{"compound": "rhombohedral ThOHBr", "space_group": "R-3m, No. 166", "method": "SevenNet-0+D3(BJ) (machine-learned potential)", "bulk modulus [GPa]": 54}
{"compound": "tetragonal MgTi2Pd3", "space_group": "P4/mmm, No. 123", "method": "PBEsol", "bulk modulus [GPa]": 142}
{"compound": "orthorhombic NbHf3C4", "space_group": "Pmmm, No. 47", "method": "PBEsol", "bulk modulus [GPa]": 268}
{"compound": "Sr2HfZrP4", "space_group": "P2/m", "method": "PBEsol", "bulk modulus [GPa]": 83}
{"compound": "rhombohedral ScZn2SbO6", "space_group": "R3, No. 146", "method": "MACE-MPA-0 (machine-learned potential)", "bulk modulus [GPa]": 159}
{"compound": "TaB3", "space_group": "C2/m", "method": "PBEsol", "bulk modulus [GPa]": 252}
{"compound": "trigonal Sn2Cd4SeTe5", "space_group": "P3m1, No. 156", "method": "PET-MAD-S 1.6 (machine-learned potential)", "bulk modulus [GPa]": 48}
{"compound": "V4Au3", "space_group": "P6/mmm", "method": "PET-OMat-S (machine-learned potential)", "bulk modulus [GPa]": 146}
{"compound": "tetragonal MgHgZn2S4", "space_group": "P-4m2, No. 115", "method": "HISS", "bulk modulus [GPa]": 72}
{"compound": "Ir4As4TeSe3", "space_group": "R3", "method": "PBEsol", "bulk modulus [GPa]": 169}
{"compound": "tetragonal Y4Sc", "space_group": "I4/m, No. 87", "method": "PBEsol", "bulk modulus [GPa]": 44}
{"compound": "CaInVF6", "space_group": "P312", "method": "PET-OMat-S (machine-learned potential)", "bulk modulus [GPa]": 27}
{"compound": "SrCaPd2Ga2", "space_group": "P-3m1", "method": "HSE06", "bulk modulus [GPa]": 56}
{"compound": "rutile SnO2", "space_group": "P42/mnm", "lab value": "bulk modulus = 205 GPa", "method": "r2SCAN", "bulk modulus [GPa]": 208}
{"compound": "Pd3Pt5", "space_group": "Amm2", "method": "r2SCAN", "bulk modulus [GPa]": 234}
{"compound": "CaGa3Ge", "space_group": "Cm", "method": "PET-OMat-S (machine-learned potential)", "bulk modulus [GPa]": 47}
{"compound": "monoclinic Cs2KRbAu2P2", "space_group": "Pm, No. 6", "method": "PBEsol", "bulk modulus [GPa]": 21}
{"compound": "hexagonal WHf3Se8", "space_group": "P-6m2, No. 187", "method": "rVV10", "bulk modulus [GPa]": 40}
{"compound": "tetragonal YFe2Ga2C", "space_group": "P4/mmm, No. 123", "method": "LDA", "bulk modulus [GPa]": 185}
{"compound": "YRu2GeSi", "space_group": "I4mm", "method": "PBEsol", "bulk modulus [GPa]": 155}
{"compound": "hexagonal Ta5MoN6", "space_group": "P-62m, No. 189", "method": "PBEsol", "bulk modulus [GPa]": 364}
{"compound": "MgAgPdAu", "space_group": "Pmmm", "method": "PBEsol", "bulk modulus [GPa]": 131}
{"compound": "tetragonal LaCu2Zn2B", "space_group": "P4/mmm, No. 123", "method": "MACE-MPA-0 (machine-learned potential)", "bulk modulus [GPa]": 81}
{"compound": "RbCdIrCl6", "space_group": "P312", "method": "HISS", "bulk modulus [GPa]": 19}